Calculated properties

With PBEsol, we obtain for TiCs2Br4I2 in Immm, orthorhombic a volume of 35.9 Å³/atom.

With r²SCAN, we obtain for ZrTa5C4 in P3m1 a volume of 13.6 Å³/atom.

Calculations on the potassium rubidium cadmium phosphide K3RbCdP2 in R3m, rhombohedral with PET-MAD-S 1.6 (machine-learned potential) yield a volume of 37.2 Å³/atom.

Calculations on AlGa5P3As3 in P3m1, trigonal with PBEsol yield a volume of 21.4 Å³/atom.